Simulation summary

With DFT (r2SCAN), we obtain for S at the Se position in BiSe3Te4Y8 (R-3m) (1 in 6) an energy of substitution of -0.55 eV.
Calculations on neutral Y on the Cu site in CuScY (I4mm) (27-atom cell) with DFT (r2SCAN) yield a largest host-atom relaxation distance of 0.485 Å.
Calculations on neutral Al on the Ti site in AlAuMoTi (Pmmm) (32-atom cell) with WC yield a density of states N(E) averaged over approximately E_F ± 0.4 eV of 0.630 states/eV per atom.
With hybrid DFT (HSE06), we obtain for FNbO4Zr (C2/m) a cell volume per atom of 18.3 Å³ per atom.
With DFT (LDA), we obtain for a neutral missing Ga atom (next to 3 As and 1 Te) in As3Ga5Te3 (Pmm2) (66-atom cell) a density of states N(E) averaged over approximately E_F ± 0.4 eV of 0.116 states/eV per atom.
Calculations on Sn on a lattice site (site 1 of 2) in 4H-Ag (P63/mmc) (1 in 36) with r2SCAN+SOC (remark: doubtful) yield a density of states N(E) averaged over approximately E_F ± 0.4 eV of 0.250 states/eV per atom.
Calculations on AgAsO3 (C2/m) with HISS yield an electron band mass of 0.33 m₀.
Calculations on FeIr7 (I4/mmm) with PBEsol+DMFT yield a maximum long-time d-shell magnetic moment in the paramagnetic phase of 1.508 Bohr magnetons and a maximum instantaneous local moment of a d shell of 2.267 Bohr magnetons.
With hybrid DFT (HSE06), we obtain for a neutral Al vacancy (8-fold site) in RhCu2Al3 (P-3m1) (36-atom cell, from the pure elements) (remark: doubtful: it includes the strain energy of another functional's geometry) a formation enthalpy of 1.65 eV.
Calculations on AgO8P2Rh (C2/m) with hybrid DFT (HSE06) yield a density of states N(E) averaged over approximately E_F ± 0.4 eV of 0.009 states/eV per atom and a largest local magnetic moment (spin contribution) of 0.575 Bohr magnetons.
Calculations on Cd2Se3TeZn2 (C2) with DFT-PBEsol yield a bulk modulus of 55 GPa.
Calculations on In at the Sn position in La4Sb2Sn (I-42d) (1 in 4) with TASK yield a density of states N(E) averaged over approximately E_F ± 0.4 eV of 0.798 states/eV per atom.
Calculations on a neutral missing S atom (site 2 of 3) in GaInS3 (P61) (30-atom cell, from the pure elements) with PET-OMAD-S (machine-learned potential) yield a formation enthalpy of 2.01 eV.
Calculations on a (11-20) slab of BiGa4In (about 7 Å thick, with Sn for the outermost Ga) with N12 yield a theoretical band gap E_g of 0.00 eV.
With DFT (LDA), we obtain for S at the Te position in Al2Se2Te (I41md) (1 in 8) a theoretical widest DOS gap near the Fermi level E_F of 2.315 eV and a theoretical energy gap between occupied and unoccupied states of 2.315 eV.
With MS-B86bl, we obtain for In at the Al position in AlCa2Rh3 (R-3m) (1 in 4) (remark: doubtful: it includes the strain energy of another functional's geometry) an energy of substitution of 0.75 eV.